First-principles data

| formula | symmetry | case | functional | remark | result |
|---|---|---|---|---|---|
| cubic perovskite BaO3Pb | - | - | DFT (LDA) | - | maximum phonon frequency at Γ (simulation cell) 683.7 cm^-1 |
| C3Cd2N6Zn | C2/m | - | DFT-r2SCAN | - | maximum phonon frequency at Γ (simulation cell) 2049 cm^-1; formation energy referenced to the R-3m phases of CdCN2 and ZnCN2 8.292 meV per atom |
| Al3GaPNAs2 | Amm2 | - | DFT-PBEsol | - | maximum phonon frequency at Γ (simulation cell) 594.2 cm^-1; formation energy referenced to the Amm2 phases of Al3GaN2As2 and Al3GaP2As2 87.10 meV per atom |
| BiF8MgSb | Cm | - | r²SCAN+D3(BJ) | - | maximum phonon frequency at Γ (simulation cell) 544.9 cm^-1 |
| FOP | P1 | - | SevenNet-0+D3(BJ) (machine-learned potential) | - | maximum phonon frequency at Γ (simulation cell) 878.7 cm^-1 |
| rutile (O2Ti) | - | - | DFT-r2SCAN | - | maximum phonon frequency at Γ (simulation cell) 811.7 cm^-1 |
| Cu3TaSe2STe | Cm | - | DFT-r2SCAN | - | maximum phonon frequency at Γ (simulation cell) 403.4 cm^-1; formation energy referenced to the R3m phases of Cu3TaS3Te and Cu3TaSe3Te -0.546 meV per atom |
| lithium copper gallium sulfide LiCuGa2S4 | I-42m | - | DFT-r2SCAN | - | maximum phonon frequency at Γ (simulation cell) 423.0 cm^-1 |
| yttrium scandium indium nitride Y4ScInN6 | Pm | - | DFT-HSE06 | - | maximum phonon frequency at Γ (simulation cell) 622.1 cm^-1; formation energy referenced to the P2/m phases of Sc5InN6 and Y5InN6 31.50 meV per atom |
| sodium tin chloride Na2SnCl6 | P-31m | - | DFT-HSE06 | - | maximum phonon frequency at Γ (simulation cell) 305.6 cm^-1 |
| lithium silver aluminum telluride LiAgAl2Te4 | I-42m | - | DFT-r2SCAN | - | maximum phonon frequency at Γ (simulation cell) 362.1 cm^-1 |
| LaZnIn2 intermetallic | C2/m | - | PET-MAD-S 1.6 (machine-learned potential) | - | maximum phonon frequency at Γ (simulation cell) 148.1 cm^-1 |
| calcium ytterbium cobalt germanide CaYbCo4Ge4 | Cmmm | - | DFT-r2SCAN | - | maximum phonon frequency at Γ (simulation cell) 306.4 cm^-1; formation energy referenced to the I4/mmm phases of YbCo2Ge2 and CaCo2Ge2 1.067 meV per atom |
| zinc selenide ZnSe | P4_2/mnm | - | DFT (LDA) | - | maximum phonon frequency at Γ (simulation cell) 247.5 cm^-1 |
| As2NbP2Ta3 | Cm | - | DFT-r2SCAN | - | maximum phonon frequency at Γ (simulation cell) 395.4 cm^-1; formation energy referenced to the Cm phases of Nb2AsP and Ta2AsP -0.199 meV per atom |
| WO3 | P4/nmm | -3.6% biaxial strain in the (100) plane, other dimensions held | rev-vdW-DF2 | - | maximum phonon frequency at Γ (simulation cell) 1137 cm^-1; E_strain 48.72 meV per atom; average in-plane stress (σxx + σyy)/2 (tensile > 0) -17.32 GPa |
| calcium gold antimonide Ca2AuSb | I4/mmm | - | DFT (LDA) | - | maximum phonon frequency at Γ (simulation cell) 236.9 cm^-1 |
| AgC3Cu2N3S3 | Cm | - | DFT-HSE06 | - | maximum phonon frequency at Γ (simulation cell) 2270 cm^-1; formation energy referenced to the R3m phases of CuCNS and AgCNS 2.860 meV per atom |
| Bi3In4S12Sb | Pm | - | DFT-r2SCAN | - | maximum phonon frequency at Γ (simulation cell) 317.3 cm^-1; formation energy referenced to the Pnma phases of InSbS3 and InBiS3 1.465 meV per atom |
| cesium rubidium potassium chloride Cs2RbKCl4 | P2/m | - | r²SCAN+D3(BJ) | - | maximum phonon frequency at Γ (simulation cell) 150.5 cm^-1 |
| cesium rubidium sodium arsenide Cs2RbNa3As2 | R-3m | - | DFT-r2SCAN | - | maximum phonon frequency at Γ (simulation cell) 268.2 cm^-1 |
| SrMgO2 | I41/amd | - | DFT-PBEsol | - | maximum phonon frequency at Γ (simulation cell) 473.0 cm^-1 |
| ordered VI0.75Br1.25 | Cm | - | r²SCAN+D3(BJ) | not the ground state | maximum phonon frequency at Γ (simulation cell) 241.6 cm^-1; maximum local spin moment 2.731 μB; formation energy referenced to the P-3m1 phases of VI2 and VBr2 12.17 meV per atom |
| AlGaNP | I-4m2 | - | PET-OMAD-S (machine-learned potential) | - | maximum phonon frequency at Γ (simulation cell) 482.7 cm^-1 |
| tungsten aluminum gallium sulfide W2AlGaS8 | Cm | - | DFT-r2SCAN | - | maximum phonon frequency at Γ (simulation cell) 459.0 cm^-1; formation energy referenced to the C2/m phases of WAlS4 and WGaS4 0.242 meV per atom |
| Cl2La2SeTe | Pmm2 | - | SevenNet-0+D3(BJ) (machine-learned potential) | - | maximum phonon frequency at Γ (simulation cell) 198.1 cm^-1 |
| ScNi2Zn intermetallic | Immm | - | DFT-r2SCAN | - | maximum phonon frequency at Γ (simulation cell) 271.0 cm^-1 |
| N8SiZr5 | R-3m | - | DFT-HSE06 | - | maximum phonon frequency at Γ (simulation cell) 836.3 cm^-1 |
| Br5NbRb2Se | I4mm | - | DFT-r2SCAN | - | maximum phonon frequency at Γ (simulation cell) 343.2 cm^-1 |
| ilmenite-type ZnGeO3 | R-3 | - | DFT-HSE06 | - | maximum phonon frequency at Γ (simulation cell) 720.8 cm^-1 |
| lead hafnium titanium selenide Pb2HfTiSe6 | P-1 | - | DFT-r2SCAN | - | maximum phonon frequency at Γ (simulation cell) 274.0 cm^-1 |
| GaP | P42/mnm | - | PET-OMat-S+D3(BJ) (machine-learned potential) | - | maximum phonon frequency at Γ (simulation cell) 396.1 cm^-1 |